{"formula": "bond scission of adsorbed SiHCl2 that gives SiCl2* and H* on molybdenum (110)", "xc": "RPBE//rev-vdW-DF2", "remark": "further bonds break past the saddle", "forward activation barrier from the adsorbed reactant [eV]": 0.12}
{"formula": "zinc-blende SiC (3C, F-43m) with 6.25% Bi substitution on the Si sublattice (3.0×10²¹ dopants/cm³)", "case": "periodically repeated neutral dopants, lattice constants fixed at the undoped r2SCAN values, no SOC", "xc": "TASK on r2SCAN geometries", "remark": "the same calculation in HSE06 missed its lab check", "E_F − E_VBM [eV]": 2.964, "electron Drude effective mass [m0]": 0.397, "plasma energy E_p without background dielectric screening [eV]": 3.24}
{"formula": "phenol adsorbed on bare Si(100), with buckled dimers (p(2×2))", "case": "molecularly adsorbed at 0.85 per nm²", "xc": "r2SCAN+rVV10", "net Bader charge of the adsorbate [e]": -1.20, "ΔE_vac on adsorption [eV]": -0.50}
{"formula": "one Ru atom on free-standing monolayer 1H-NbS2 with two S vacancies, one in each face and as close as they can be", "case": "where it lands", "xc": "rev-vdW-DF2", "electrons lost by Ru according to Bader charge analysis [e]": -0.62, "Hirshfeld atomic spin moment, Ru [μ_B]": 0.00, "total magnetization [μ_B]": 0, "distance of closest approach between Ru and Nb atoms [Å]": 2.40}
{"formula": "gas-phase dipolar dissociation e⁻ + Fe(CO)3(N2) → Fe(CO)3⁻ + N2⁺ + e⁻", "xc": "r2SCAN-D4//ωB97X-D3(BJ)", "remark": "not checked against measurements; a ground state's spin is unsure", "thermodynamic threshold (T = 0 K) [eV]": 14.51}
{"formula": "gaseous Ga2(C2H7N2)2H4 in the saturated vapor over solid Ga2(C2H7N2)2H4 (C2H7N2 has SMILES CN(C)[NH-])", "case": "molecular crystal, space group Cc, 2 formula units per primitive cell", "xc": "r2SCAN+rVV10//rev-vdW-DF2", "remark": "the same calculation in rev-vdW-DF2 missed its lab check on differences between like compounds; melting and decomposition are ignored", "mol. frac. at temp. where VP is 1 Torr": 1}
{"formula": "defect complex of an oxygen vacancy and an added hydrogen atom near the a-Al2O3/a-In3GaZn2O8 heterointerface", "case": "a-Al2O3 side of interface 2, d = 0.4 Å", "xc": "HSE", "remark": "one site in one model", "net spin magnetic moment in charge state +1 [μ_B]": 0.00, "distance from the H atom to its nearest bonded neighbor, Al, in the +1 charge state [Å]": 1.621, "intrinsic atomic orbital (IAO) partial charge of H in charge state +1 [e]": -0.26}
{"formula": "β-Si3N4(0001) (NH2: 6.0 nm⁻², NH: 6.0 nm⁻²)", "case": "band of the scissor of NH2 bonded to two Si (one mode per cell) at the reacting site after the step N-H* + MoCl5 → N-MoCl4* + HCl, 1.5 nm² supercell", "xc": "r2SCAN+rVV10", "remark": "not checked against measurements; the product may have lower forms", "infrared band strength per cell for out-of-plane polarisation [km/mol]": 28}
{"formula": "reaction Mo(HN(CH3)2)N* → MoN* + HN(CH3)2* on Mo/N-terminated β-Mo2N(001)", "xc": "harmonic transition-state theory on optB88-vdW//rev-vdW-DF2", "remark": "the same calculation in rev-vdW-DF2 missed its lab check on barriers", "log₁₀(k_−1/s⁻¹), reverse step, per site with θ = 1 for each reacting adsorbate, T = 300 °C": 6.4}
{"formula": "the reaction cyclo[C(CH2)CCHCHCH]* → cyclo[C(CH)CCHCHCH]* + H* on Pt(111)", "xc": "rev-vdW-DF2", "remark": "this method missed its lab check", "forward activation barrier from the adsorbed reactant [eV]": 0.97}
{"formula": "aqueous cleavage of the Si-As bond of Si(OH)3-AsH2 (a cluster model of arsenic-doped silicon) by F⁻", "case": "3 additional explicit H₂O, etchant at 1 mol L⁻¹, associative reaction path", "xc": "PBE0-D3(BJ)/SMD//B3LYP-D4", "remark": "this method missed its lab check; in ωB97M-V/SMD it lies below a neighboring minimum, so is no barrier from that side", "ΔG‡(TS2) with respect to the separated reactants for Si–As bond scission at 25 °C [kJ mol⁻¹]": 29.2}
{"formula": "NiSi2", "sg": "Fm-3m", "case": "free-standing 2.18 nm thick (111) film, 21 atomic layers, both faces Si-terminated and cut 0.78 Å above the next Ni layer", "xc": "PBEsol on rescaled r2SCAN geometries", "density of states at the Fermi level [states/(eV atom)]": 0.321}